## bare Ru(0001), reaction C8H17S* → C8H17* + S* at a full inhibitor layer of 1-octanethiol (bound by OctSH → C8H17S* + ½ H2; 5.7 per nm²), 1.57 nm² cell
r²SCAN+rVV10 results
S-C distance at the transition state (a bond that the reaction breaks): 2.48 Å
lower bound on the transition state's imaginary frequency: 139 cm-1
zero-point correction to the activation barrier: -0.07 eV

## bare C54-TiSi2(001), reaction C4H9S* → C4H9* + S* at a full inhibitor layer of butanethiol (bound by BuSH → C4H9S* + H*; 5.1 per nm²), 1.57 nm² cell
r²SCAN+rVV10 results
remark: the slab has a lower form
S-C distance at the transition state (a bond that the reaction breaks): 2.60 Å
lower bound on the transition state's imaginary frequency: 181 cm-1

## bare molybdenum(110), reaction C3H4F3S* → C3H4F3* + S* at a full inhibitor layer of CF3C2H4SH (bound by CF3C2H4SH → C3H4SF3* + ½ H2; 5.9 per nm²), 1.54 nm² cell
r²SCAN+rVV10 results
remark: the top and products are at different molecules of the layer
S-C distance at the transition state (a bond that the reaction breaks): 2.25 Å
lower bound on the transition state's imaginary frequency: 333 cm-1
zero-point correction to the activation barrier: -0.08 eV